Task: estimate the PBEsol+DMFT result for the (101̄0) surface of hexagonal La₃Pt₂NiSn₃ (P6̄2m, hexagonal) (6.6 Å film).
Answer: maximum dynamically screened moment of a d shell in the paramagnetic state 0.080 Bohr magnetons, maximum short-time (τ = 0) d-shell moment 1.004 Bohr magnetons and quasi-particle mass in units of the bare band mass 1.051

Q: What does PBEsol+DMFT give for a film, in (110) orientation, of FeSi₂ (about 8 Å thick, with Co for the outermost Fe)?
A: The maximum dynamically screened moment of a d shell in the paramagnetic state is 0.290 Bohr magnetons, the maximum short-time (τ = 0) d-shell moment is 1.605 Bohr magnetons and the quasi-particle mass in units of the bare band mass is 1.269.

Q: What does PBEsol+DMFT give for Cl replacing O (Cl_O) (site 2 of 3) in orthorhombic Sr₄Fe₄O₁₁ (Cmmm, orthorhombic) (1 in 22) (remark: not the ground state)?
A: The maximum dynamically screened moment of a d shell in the paramagnetic state is 4.518 Bohr magnetons and the maximum short-time (τ = 0) d-shell moment is 4.568 Bohr magnetons.

Q: What does PBEsol+DMFT give for Re replacing Mn (Re_Mn) in tetragonal SrMnP (P4/nmm, tetragonal) (1 in 8)?
A: The maximum dynamically screened moment of a d shell in the paramagnetic state is 2.445 Bohr magnetons and the maximum short-time (τ = 0) d-shell moment is 2.899 Bohr magnetons.

Q: What does PBEsol+DMFT give for hexagonal Mg₃Ir₂RhIn₃ (P6̄2m, hexagonal)?
A: The maximum dynamically screened moment of a d shell in the paramagnetic state is 0.032 Bohr magnetons and the maximum short-time (τ = 0) d-shell moment is 1.079 Bohr magnetons.

Q: What does PBEsol+DMFT give for tetragonal HfZrCoSi₂ (I4̄m2, tetragonal)?
A: The maximum dynamically screened moment of a d shell in the paramagnetic state is 0.558 Bohr magnetons, the maximum short-time (τ = 0) d-shell moment is 1.521 Bohr magnetons and the quasi-particle mass in units of the bare band mass is 1.425.

Q: What does PBEsol+DMFT give for a neutral vacancy on the O sublattice (V_O) (1-fold site) in orthorhombic CoSO₄ (Pnma, orthorhombic) (48-atom cell) (remark: not the ground state)?
A: The maximum dynamically screened moment of a d shell in the paramagnetic state is 2.890 Bohr magnetons and the maximum short-time (τ = 0) d-shell moment is 2.912 Bohr magnetons.

Q: What does PBEsol+DMFT give for a neutral vacancy on the O sublattice (V_O) in tetragonal BiNbO₄ (I4₁/a, tetragonal) (24-atom cell)?
A: The maximum dynamically screened moment of a d shell in the paramagnetic state is 0.000 Bohr magnetons and the maximum short-time (τ = 0) d-shell moment is 1.425 Bohr magnetons.

Task: estimate the PBEsol+DMFT result for monoclinic Ni₄Au (C2/m, monoclinic).
Answer: maximum dynamically screened moment of a d shell in the paramagnetic state 0.378 Bohr magnetons, maximum short-time (τ = 0) d-shell moment 1.039 Bohr magnetons and quasi-particle mass in units of the bare band mass 2.551

Task: estimate the PBEsol+DMFT result for PrMnSi (P4/nmm).
Answer: maximum dynamically screened moment of a d shell in the paramagnetic state 1.804 Bohr magnetons, maximum short-time (τ = 0) d-shell moment 2.559 Bohr magnetons and quasi-particle mass in units of the bare band mass 3.186

Q: What does PBEsol+DMFT give for a neutral vacancy on the Hf sublattice (V_Hf) (site 4 of 4) in tetragonal ordered Hf₀.₈₇₅Ti₀.₁₂₅C (P4/mmm, tetragonal) (32-atom cell)?
A: The maximum dynamically screened moment of a d shell in the paramagnetic state is 0.059 Bohr magnetons and the maximum short-time (τ = 0) d-shell moment is 1.469 Bohr magnetons.

Task: estimate the PBEsol+DMFT result for Ni substituting for Cu (2-fold site) in CuSbS2 (P-1) (1 in 8).
Answer: maximum dynamically screened moment of a d shell in the paramagnetic state 0.745 Bohr magnetons and maximum short-time (τ = 0) d-shell moment 0.997 Bohr magnetons

Task: estimate the PBEsol+DMFT result for the (110) surface of tetragonal Ru₂AlSi (P4/mmm, tetragonal) (6.2 Å film).
Answer: maximum dynamically screened moment of a d shell in the paramagnetic state 0.109 Bohr magnetons, maximum short-time (τ = 0) d-shell moment 1.441 Bohr magnetons and quasi-particle mass in units of the bare band mass 1.157

Task: estimate the PBEsol+DMFT result for monoclinic FeCo₂NiB₄ (Pm, monoclinic).
Answer: maximum dynamically screened moment of a d shell in the paramagnetic state 0.278 Bohr magnetons and maximum short-time (τ = 0) d-shell moment 1.709 Bohr magnetons

Q: What does PBEsol+DMFT give for a neutral vacancy on the Al sublattice (V_Al) (12-fold site) in monoclinic ZrFe₄Al₈ (C2/m, monoclinic) (26-atom cell)?
A: The maximum dynamically screened moment of a d shell in the paramagnetic state is 1.069 Bohr magnetons and the maximum short-time (τ = 0) d-shell moment is 1.971 Bohr magnetons.

Task: estimate the PBEsol+DMFT result for hexagonal VSn₂ (P6₂22, hexagonal).
Answer: maximum dynamically screened moment of a d shell in the paramagnetic state 0.812 Bohr magnetons, maximum short-time (τ = 0) d-shell moment 2.185 Bohr magnetons and quasi-particle mass in units of the bare band mass 1.742

Task: estimate the PBEsol+DMFT result for NiAs-type TiS.
Answer: maximum dynamically screened moment of a d shell in the paramagnetic state 0.211 Bohr magnetons, maximum short-time (τ = 0) d-shell moment 1.621 Bohr magnetons and quasi-particle mass in units of the bare band mass 1.291

Q: What does PBEsol+DMFT give for Cu2NiSiO5 (C2/m)?
A: The maximum dynamically screened moment of a d shell in the paramagnetic state is 1.888 Bohr magnetons and the maximum short-time (τ = 0) d-shell moment is 1.918 Bohr magnetons.

Q: What does PBEsol+DMFT give for a neutral vacancy on the Mn sublattice (V_Mn) in tetragonal Mn₂Zr₂CGe₂ (I4/mmm, tetragonal) (35-atom cell)?
A: The maximum dynamically screened moment of a d shell in the paramagnetic state is 2.387 Bohr magnetons and the maximum short-time (τ = 0) d-shell moment is 2.894 Bohr magnetons.

Task: estimate the PBEsol+DMFT result for tetragonal HgCoC₄N₄Se₄ (I4̄, tetragonal).
Answer: maximum dynamically screened moment of a d shell in the paramagnetic state 2.745 Bohr magnetons and maximum short-time (τ = 0) d-shell moment 2.808 Bohr magnetons

Q: What does PBEsol+DMFT give for a neutral vacancy on the vanadium sublattice (v_V) in triclinic PVS₄ (P1̄, triclinic) (36-atom cell)?
A: The maximum dynamically screened moment of a d shell in the paramagnetic state is 0.609 Bohr magnetons and the maximum short-time (τ = 0) d-shell moment is 1.861 Bohr magnetons.

Task: estimate the PBEsol+DMFT result for orthorhombic FeCo₄Si₃ (Cmmm, orthorhombic).
Answer: maximum dynamically screened moment of a d shell in the paramagnetic state 1.260 Bohr magnetons, maximum short-time (τ = 0) d-shell moment 1.988 Bohr magnetons and quasi-particle mass in units of the bare band mass 2.357

Q: What does PBEsol+DMFT give for Ti₂AlC MAX phase?
A: The maximum dynamically screened moment of a d shell in the paramagnetic state is 0.025 Bohr magnetons and the maximum short-time (τ = 0) d-shell moment is 1.553 Bohr magnetons.

Task: estimate the PBEsol+DMFT result for rhombohedral Pt₂NiSi₄ (R3̄m, rhombohedral).
Answer: maximum dynamically screened moment of a d shell in the paramagnetic state 0.036 Bohr magnetons, maximum short-time (τ = 0) d-shell moment 0.976 Bohr magnetons and quasi-particle mass in units of the bare band mass 1.037